Simulation summary

HSE06 gives substitutional silver on the aluminum site in sapphire (Al2O3) (charge 0, spin 1, about C3 symmetry, nucleus: Al with 6 O at 1.82 to 1.99 Å, 3.25 Å from the atom with the most spin, mean of 3 alike) (remark: the sign means little, as η is near 1) a quadrupole coupling eQVzz/h of ²⁷Al of -3.00 MHz and a field-gradient asymmetry η of 0.94.
r2SCAN on HSE06 geometries predicts that a complex of substitutional magnesium on the aluminum site and substitutional zirconium on the aluminum site in w-AlN (charge -1, spin 1/2, about Cs symmetry, nucleus: Al with 4 N at 1.86 to 1.91 Å, 3.3 Å from the atom with the most spin, mean of 2 alike) has a quadrupole coupling eQVzz/h of ²⁷Al of -3.15 MHz and a net spin on the atom (in its Voronoi cell) of 0.012 electrons.
PBEsol on HSE06 geometries predicts that a complex of substitutional aluminum on the gallium site and substitutional zinc on the gallium site in beta-Ga2O3 in C2/m (charge +1, spin 1, on the Ga site with 4 O at a mean 1.84 Å and the Ga site with 6 O at a mean 2.00 Å, about C1 symmetry, nucleus: Al with 6 O at 1.87 to 1.99 Å, part of the defect, 1.97 Å from the atom with the most spin) has a quadrupole coupling eQVzz/h of ²⁷Al of 2.79 MHz and a net spin on the atom (in its Voronoi cell) of -0.004 electrons.
DD-PBE0 on HSE06 geometries gives a complex of substitutional aluminum on the hafnium site and substitutional fluorine on the oxygen site in ordered Hf0.5Zr0.5O2 in Pc (polar orthorhombic phase, Hf and Zr in alternate (001) planes, charge +1, spin 1/2, on the O site with 2 Hf and 1 Zr at a mean 2.11 Å, about C1 symmetry, nucleus: Al with 5 O at 1.84 to 1.96 Å, part of the defect, 1.96 Å from the atom with the most spin) (remark: a lower, rearranged state exists; the sign means little, as η is near 1) a quadrupole coupling eQVzz/h of ²⁷Al of 3.95 MHz.